First-principles data

Q: What does rev-vdW-DF2 give for the band of the symmetric N-H stretch of weakly hydrogen-bonded NH2 bonded to Si (2 modes per cell) at the reacting site before the step N-H* + SiMe2(NMe2)2 → N-SiMe2(NMe2)* + HNMe2 on (0001)-oriented β-Si3N4 with 6.0 NH2 and 6.0 NH surface species per nm² (cell area 1.5 nm²)?
A: The average length of the stretching bonds is 1.021 Å.